Calculated properties

According to r²SCAN+rVV10, a free-standing α-Al2O3(01-12) thin film (corundum, R-3c, 5 cation layers) (clean slab, indexed to a 4.8 × 4.8 × 13.0 Å bulk cell) (remark: not checked against measurements) has a separation of cation layers 1 and 2 (layer 1 at the face with the higher vacuum level) of 1.874 angstrom, a separation of cation layers 2 and 3 (layer 1 at the face with the higher vacuum level) of 1.440 angstrom, a separation of cation layers 3 and 4 (layer 1 at the face with the higher vacuum level) of 2.106 angstrom and a separation of cation layers 4 and 5 (layer 1 at the face with the higher vacuum level) of 1.282 angstrom. According to RPBE//r²SCAN+rVV10, the reaction In* + F* + SiI4(g) → InI* + SiFI3(g) at a top In atom (originally bonded to 3 O and 3 F) on surface-fluorinated bixbyite In2O3(111) (F coverage: 3.4 atoms/nm²) (simulation cell with a 1.78 nm² cross-section parallel to the surface) (remark: not checked against measurements) has a ligand-uptake reaction energy of -0.80 eV. At the r²SCAN + Landauer transport level, the Ti-terminated rock-salt TiN(111) / CsCl-type RuAl(110) junction (stacking from bottom to top, 10:6 coincidence cell, strain ≤ 1.2%, close-packed rows rotated by 19° from one crystal to the next) (remark: this method missed its lab check on sharp joins of pure metals; an idealized interface) shows an areal resistance of 1.55 fΩ m², an average reflection probability for electrons incident from the lower TiN of 66.9 %, a R̄ for electrons incident from the upper RuAl of 68.0 % and a Landauer conductance divided by cross-sectional area of 0.4360 ×10¹⁵ S/m². At the scalar-relativistic Hartree-Fock level, the C + Ar system (two neutral atoms in free space) (lowest state identified, spin-unrestricted SCF) (remark: unlike r2SCAN's) shows a N↑ − N↓ at 0.2 Å separation of 2.